Simulation summary

Q: What does MS0 give for AgMn₂InTe₄ (I4̄2m) (+1.5% biaxial strain in the (001) plane)?
A: The computed minimum direct energy gap is 1.353 eV.

Task: estimate the PBEsol result for Ba₂SrPbTe₃S (Pm).
Answer: enthalpy of formation -1.47 eV per atom

Task: estimate the mBJ result for GaAsO₄ (Cmmm) (on the lattice of AlAsO4).
Answer: computed energy gap 3.53 eV

Task: estimate the HSE06 result for SrPdGe₃ (Fmm2).
Answer: cell volume per atom 20.6 Å³ per atom

Q: What does PBEsol give for PtAu2Cu4 (I4/mmm)?
A: The lowest q = 0 optical phonon frequency ν_opt (minus sign if imaginary) is 40.05 1/cm, the phonon contribution to the basal-plane electrical resistivity at 300 K is 6.210 μΩ·cm, the 300 K lattice-scattering resistivity along c is 5.190 μΩ·cm, the electron-phonon coupling constant λ is 0.166 and the electron mean free path λ (300 K) is 22.32 nm.

Q: What does PBEsol give for Pd₅Al (C2/m)?
A: The bulk elastic modulus is 197 GPa.

Task: estimate the MACE-MPA-0+D3(BJ) (machine-learned potential) result for Mg₂LaTaO₆ (P2₁/c).
Answer: lowest q = 0 optical phonon frequency ν_opt (minus sign if imaginary) -58.45 1/cm

Task: estimate the N12 result for Cd₃Hg₂S₄Te (Imm2) (at 4 GPa) (remark: without LO-TO splitting).
Answer: highest-frequency Γ mode without LO–TO splitting 295 1/cm

Q: What does sX-LDA give for HfSeTe (P3m1) (at 1.5 GPa)?
A: The cell volume per atom is 24.8 Å³ per atom.

Task: estimate the r²SCAN result for Ag₃In₂Ge (P6/mmm).
Answer: cell volume per atom 22.1 Å³ per atom

Task: estimate the PBEsol on HSE06 bands + spin-orbit coupling result for Al2CO (P-4m2).
Answer: directionally averaged electron mobility at 300 K 511.9 cm²/(V s), μn (⊥ c, T = 300 K) 313.0 cm²/(V s), electron mobility (∥ c, 300 K) 909.6 cm²/(V s), mean electron mobility in the plane of strain at 300 K 313.0 cm²/(V s), electron mobility perpendicular to the strained plane at 300 K 909.6 cm²/(V s) and μp at 300 K (isotropic average) 61.64 cm²/(V s)

Q: What does PET-OMat-S (machine-learned potential) give for Ti₃Mo₂Ni (P4/mmm) (remark: without LO-TO splitting)?
A: The highest-frequency Γ mode without LO–TO splitting is 262 1/cm.